{"formula": "trigonal Pt3Pd2Co3", "sg": "P3m1, No. 156", "xc": "EAM (force field)", "bulk modulus [GPa]": 220}
{"formula": "tetragonal Al4NiPtRu2", "sg": "P4mm, No. 99", "xc": "PBEsol", "bulk modulus [GPa]": 201}
{"formula": "tetragonal ZnPt4Co", "sg": "P4/mmm, No. 123", "xc": "PET-OMat-S (machine-learned potential)", "bulk modulus [GPa]": 201}
{"formula": "rhombohedral BaGeO3", "sg": "R-3m, No. 166", "case": "at the lattice parameters of BaSiO3", "xc": "HSE06", "bulk modulus [GPa]": 200}
{"formula": "tetragonal Ca4AsSe2Cl", "sg": "I4/mmm, No. 139", "xc": "HSE06", "bulk modulus [GPa]": 44}
{"formula": "monoclinic GaKSiS4", "sg": "C2, No. 5", "xc": "SevenNet-l3i5 (machine-learned potential)", "bulk modulus [GPa]": 24}
{"formula": "PbNiC2O6", "sg": "R-3m", "xc": "SevenNet-l3i5 (machine-learned potential)", "bulk modulus [GPa]": 83}
{"formula": "monoclinic Al5BNP3As2", "sg": "Pm, No. 6", "xc": "r2SCAN", "bulk modulus [GPa]": 98}